DFT results

Within DFT (LDA), the (11-20) surface plane of AlZnV4C2 (#187) (7.2 Å thick) is found to have a density of states within about 0.2 eV of the Fermi energy of 0.855 states/eV per atom.
Within DFT-HSE06, a (001) film of ZrTaSi (about 7 Å thick (on the ordered crystal's own axes)) is found to have a density of states within about 0.2 eV of the Fermi energy of 0.508 states/eV per atom.
Within DFT-HSE06, Bi4Y5Te (#87) is found to have a density of states within about 0.2 eV of the Fermi energy of 0.189 states/eV per atom.
Within r2SCAN+SOC, the (100) surface plane of AuV5 (#65) (6.5 Å thick) is found to have a density of states within about 0.2 eV of the Fermi energy of 1.284 states/eV per atom.
The (110) surface plane of CdDy (#221) (7.9 Å thick) was studied in DFT-PBEsol, where its density of states within about 0.2 eV of the Fermi energy equals 4.266 states/eV per atom, its electron spin polarization in an energy window around EF equals -74.43 % and its maximum spin magnetic moment on a single atom equals 4.611 μB.
GaIr2W (#123) was studied in DFT-r2SCAN, where its density of states within about 0.2 eV of the Fermi energy equals 0.338 states/eV per atom and its mean Fermi speed equals 6.997 10⁵ m/s.
Within DFT-r2SCAN, the (10-10) surface plane of RuMgAs (#189) (5.8 Å thick) is found to have a density of states within about 0.2 eV of the Fermi energy of 0.673 states/eV per atom.
Within DFT (LDA), the (101) surface plane of Cu4Ni2Y (#139) (3.8 Å thick) is found to have a density of states within about 0.2 eV of the Fermi energy of 0.545 states/eV per atom.
Within r2SCAN+rVV10, the (110) surface plane of MoTi2Mg (#123) (9.1 Å thick) is found to have a density of states within about 0.2 eV of the Fermi energy of 1.186 states/eV per atom.
Within DFT-r2SCAN, the (001) surface plane of MoNb2 (#139) (14.6 Å thick) is found to have a density of states within about 0.2 eV of the Fermi energy of 0.914 states/eV per atom.
Within r2SCAN+D3(BJ), a sheet of TiHfTaSe6 (Cm) (2 layers) is found to have a density of states within about 0.2 eV of the Fermi energy of 0.391 states/eV per atom.
Within DFT-PBEsol, the (010) surface plane of Sr6N2OF3 (#12) (5.6 Å thick) (remark: doubtful: the average over energy may be far from the value at the Fermi level itself, and can even change the other way) is found to have a density of states within about 0.2 eV of the Fermi energy of 0.223 states/eV per atom.
The (11-20) surface plane of WTaN (#156) (7.6 Å thick) was studied in vdW-DF, where its density of states within about 0.2 eV of the Fermi energy equals 0.646 states/eV per atom.
Within DFT-PBEsol, a thin film exposing the (100) face of Zn3AuCa (approx. thickness 8 Å, Pt instead of the outermost Au) (remark: doubtful) is found to have a density of states within about 0.2 eV of the Fermi energy of 0.344 states/eV per atom.
Within DFT-r2SCAN, Pt4In (Imma) is found to have a density of states within about 0.2 eV of the Fermi energy of 0.608 states/eV per atom.
The (11-20) surface of BaCu (R-3m) (4.4 Å film) was studied in r2SCAN+SOC, where its density of states within about 0.2 eV of the Fermi energy equals 0.545 states/eV per atom.